IrCa2Si2 in C2/m / r2SCAN / average volume per atom: 20 A^3/atom
Ta2Ti2K4O11 in R-3m / r2SCAN / ρ: 4.77 g/cm³ / formation energy with respect to competing phases: 45 meV per atom / cohesive energy Ec: 6.03 eV/atom
Sn2La3Si in C2/c / r2SCAN / E_f: -0.8 eV/atom
AlReGe in I4mm / r2SCAN / average volume per atom: 14 A^3/atom
ScMg2Cl7 in C2/m / r2SCAN+rVV10 / ρ: 2.42 g/cm³ / formation energy with respect to competing phases: 17 meV per atom / cohesive energy Ec: 4.03 eV/atom
Y6NiGa2 in Immm / r2SCAN / E_f: -0.4 eV/atom
VZnLiO4 in I-4 / r2SCAN / E_f: -2.3 eV/atom
V2HfH4 in I4_1/a / r2SCAN / theoretical bandgap energy: 0.0 eV
LiNa4F5 in Imm2 / HSE06 / theoretical bandgap energy: 8.9 eV
BeTaB2 in Pnma / r2SCAN / theoretical bandgap energy: 0.0 eV
IrNi3O6 in R3 / r2SCAN+U / ρ: 7.69 g/cm³ / formation energy with respect to competing phases: 24 meV per atom
Mn2SmSiC in Cmcm / PBE / bulk modulus: 143 GPa